HSE06 gives PtCo3Si4 [R3] a theoretical band gap of 0.00 eV.
GW (G₀W₀@PBEsol) predicts that kyawthuite (SbBiO4) [C2/c] has a theoretical band gap of 3.81 eV.
ωB97X gives ZnSiPSb [I212121, No. 24] a theoretical band gap of 5.18 eV.
r²SCAN predicts that SrRh2Sn2 [I4/mmm, No. 139] has a theoretical band gap of 0.00 eV.